{"formula": "Cu", "sg": "Fm-3m", "case": "(9 9 -1) surface, unreconstructed, vicinal to (110)", "xc": "DFT (PBEsol)", "remark": "not checked against measurements", "specific surface energy [J/m^2]": 1.89}
{"formula": "the reaction Ti(N(CH3)2)2Cl2* + Al(C2H5)2* → Ti(N(CH3)2)2Cl* + Al(C2H5)2Cl* on Al-terminated Al3Ti(110)", "xc": "optB88-vdW//rev-vdW-DF2", "remark": "this method puts whole depositions too far uphill", "ΔE of reaction with adsorbates at infinite separation [eV]": 0.12}
{"formula": "In-Ga-Zn oxide (amorphous, 1:1:4 metal atomic ratio)", "case": "Ga atom (bonded to 4 O at 1.83 to 1.87 Å), defect-free, quenched sample 2", "xc": "HSE06 on r²SCAN geometries", "remark": "such values missed their lab check; a learned potential made the glass", "⁷¹Ga C_Q [MHz]": 15.3}
{"formula": "amorphous-phase InGaZnO4", "case": "O atom (bonded to 1 In, 1 Ga and 2 Zn; 3.28 Å from the defect) at an O vacancy holding two H (charge 0; as two H on metals; the missing O was bonded to 1 In, 1 Ga and 1 Zn; nearest metals Ga at 1.9 Å, Zn at 2.3 Å, In at 2.5 Å, Ga at 2.8 Å and Ga at 3.1 Å)", "xc": "DFT (r2SCAN)", "remark": "such values missed their lab check; a learned potential made the glass; includes a lasting rearrangement of the glass", "¹⁷O quadrupolar coupling constant C_Q [MHz]": 1.06, "electric field gradient asymmetry parameter": 0.58}
{"formula": "In-Ga-Zn oxide (amorphous, 3:1:1 metal atomic ratio)", "case": "O atom (neighbours Ga at 1.84 Å (which has 3 O), Ga at 2.02 Å (5 O), In at 2.05 Å (5 O); 2.91 Å from the defect) at an O vacancy holding one H (charge -1; as H on metal; the missing O was bonded to 2 In and 1 Ga; nearest metals Ga at 1.9 Å, In at 2.2 Å, In at 2.5 Å, In at 3.5 Å and In at 3.7 Å)", "xc": "DFT (r2SCAN)", "remark": "not checked against measurements; a learned potential made the glass; it may ionize in a larger cell; metals trap two of the electrons, and in HSE06 such forms are almost never as stable as charge +1; without the cell's charged background, about 0.2 eV higher per unit of positive charge; with the core hole its sign may differ", "O 1s XPS binding energy shift (initial-state approximation) referenced to the mean of all O sites in the defect-free film [eV]": -0.22, "O 1s binding energy shift without final-state effects, relative to the same atom in the absence of the defect [eV]": -0.65}
{"formula": "TaSi2", "sg": "P6222, No. 180", "case": "interstitial Mo (Mo_i) diffusion", "xc": "RPBE on r²SCAN geometries", "remark": "not checked against measurements", "3D migration barrier [eV]": 1.14, "highest saddle-point energy along the Mo diffusion path relative to bulk Mo [eV]": 5.85}
{"formula": "pyridine adsorbed on bare AlN(10-10)", "case": "coverage 1.08 per nm², intact", "xc": "ωB97M-V//r²SCAN+rVV10", "remark": "not checked against measurements", "adsorption energy (negative if bound) [eV]": -1.97}
{"formula": "Cu3Al", "sg": "Pmmn, No. 59", "case": "Al-site vacancy (VAl), with the a axis shorter than b", "xc": "DFT (r2SCAN)", "point-defect relaxation volume from a 128-site supercell calculation [Å^3]": -5.2}
{"formula": "self-trapped hole center in the peroxide configuration (q = +2) in amorphous In-Ga-Zn oxide (2:1:3 cation ratio)", "xc": "DD-PBE0", "remark": "a learned potential made the glass; not checked against measurements, and a related check on crystals missed", "inter-site SD of the +2/0 charge transition level (CTL) for sites at the top of the VB [eV]": 0.16, "standard deviation of the (+2/0) charge transition level above the VBM, across sites at the top of the valence band [eV]": 0.14}
{"formula": "hydroxylated anatase TiO2 (001) facet with 4.7 singly coordinated OH groups per nm²", "case": "F atom (in F5Mo; bonded to Mo; one of 3 alike) of reacted MoF6 (split into F5MoO (with O from the slab, on Ti) and F (on Ti)), coverage 0.78 per nm²", "xc": "PBEsol ΔSCF on r²SCAN+rVV10 geometries", "remark": "not checked against measurements; the real surface's full reconstruction is left out; other products may be lower; less sure, as electrons probably drifted into a level that the hole pulls down", "chemical shift ΔEb of the fluorine 1s binding energy relative to fluorine bonded to molybdenum in MoF6 vapour [eV]": -1.71}
{"formula": "the aqueous cleavage of the Si-Si bond of Si(SiH3)(CH3)(OH)-SiH3 (a cluster model of silicon with carbon) by HF", "case": "3 further explicit waters, etchant at 1 mol/L, associative path", "xc": "LC-ωPBE-D3(BJ)/SMD//B3LYP-D4", "remark": "this method missed its lab check", "Gibbs free energy of association of the separated reactants into the reactant complex at 25 °C [kJ/mol]": 18.5, "ΔG‡(TS1) relative to separated reactants (Si–F formation + 2 H transfers, 25 °C) [kJ/mol]": 79.1, "Gibbs free energy change for forming the intermediate adduct from the separated reactants at 25 °C [kJ/mol]": 76.4, "G(TS2) − G(separated reactants) for Si–Si breaking with 2 H transfers at 25 °C [kJ/mol]": 103.1, "Gibbs free energy of the product complex relative to the separated reactants at 25 °C [kJ/mol]": -89.5}
{"formula": "bare Mo(110)", "case": "reaction MoOF4 → MoOF3* + F* at a full inhibitor layer of acetylacetone (enol) (bound by Hacac → C5H7O2* + ½ H2; 3.3 per nm²), 1.54 nm² cell", "xc": "optB88-vdW//r²SCAN+rVV10", "remark": "not checked against measurements; other bonds change too", "reaction energy to the adsorbed products, relative to the separated reactants [eV]": -0.71}
{"formula": "amorphous In-Ga-Zn oxide (In:Ga:Zn = 3:1:2)", "case": "O atom (of a hydroxyl; neighbours Zn at 1.99 Å (which has 5 O), In at 2.21 Å (6 O), In at 2.45 Å (6 O); H at 0.967 Å; 0.97 Å from the defect) at interstitial H (charge +1; as a hydroxyl; nearest metals Zn at 2.5 Å, Ga at 2.5 Å, In at 2.6 Å, In at 2.8 Å and In at 2.9 Å)", "xc": "LAK ΔSCF on r²SCAN geometries", "remark": "a learned potential made the glass; without the cell's charged background, about 0.2 eV higher per unit of positive charge", "oxygen 1s core-level binding energy minus its mean value in the film without defects [eV]": 1.79}
{"formula": "gas-phase reaction B(CF3)3 → B(CF3)2 + CF3", "xc": "a collision-limit estimate on CCSD(T)//PBE0-D3(BJ)", "remark": "not checked against measurements", "log10(k∞,max/s⁻¹) at 200 °C": -26.3, "log10(k∞,max/s⁻¹) at 300 °C": -18.2, "log10(k∞,max/s⁻¹) at 400 °C": -12.6}
{"formula": "bare TiN(100) surface", "case": "bis(ethylcyclopentadienyl)ruthenium adsorbed on a full inhibitor layer of hexafluoroacetylacetone (enol) (bound by Hhfac → C5HO2F6* + ½ H2; 2.8 per nm²), 1.78 nm² cell", "xc": "r²SCAN+rVV10", "remark": "not checked against measurements; its electronic state is in doubt", "adsorption energy for molecular (undissociated) adsorption, negative if favourable [eV]": -0.64}
{"formula": "rearranged, initially bare monoclinic HfO2(001) surface at an adsorbed HCl coverage of 8.5 nm⁻²", "case": "1.05 nm² cell", "xc": "r²SCAN+rVV10", "remark": "a rebuilt layer, which a real surface needn't reach; from a provisional projection", "back-bond strength as mean ICOHP before modification, Hf–O bonds that stay intact at surface Hf bonding to 1 added Cl [eV]": -4.99, "ICOHP_avg,after of retained Hf–O back bonds for surface Hf coordinated by 1 added Cl [eV]": -4.61}